First-principles data

## tetragonal (P42/nmc) ZrO2 with Ce on 12.5% of the cation sites, with the dopants filling adjacent cation planes in turn, normal to the polar phase's c axis, stress-free, Zr28Ce4O64 cell
DFT (LDA) results
remark: not checked against measurements
mean electronic dielectric constant: 5.90

## tetragonal (P42/nmc) phase of ZrO₂ doped with Fe on 6.25% of cation sites, with 1.56% of the O sites vacant for charge compensation, stress-free, one quasi-random Zr30Fe2O63 cell
DFT-r2SCAN results
remark: not checked against measurements; the cell is held, and may deform if free
mean electronic dielectric constant: 5.12

## tetragonal (P42/nmc) phase of ZrO₂ doped with La on 6.25% of cation sites, with 1.56% of the O sites vacant for charge compensation, clamped to the polar phase's (001) plane at -1% biaxial strain, in its own lowest orientation, one quasi-random Zr30La2O63 cell
DFT-PBEsol results
remark: not checked against measurements
mean electronic dielectric constant: 5.51

## tetragonal (P42/nmc) phase of ZrO₂ doped with Mg on 9.38% of cation sites, with 4.69% of the O sites vacant for charge compensation, stress-free, one quasi-random Zr29Mg3O61 cell
DFT-r2SCAN results
remark: not checked against measurements; the atoms moved further after the cell was relaxed, which leaves some stress
mean electronic dielectric constant: 4.87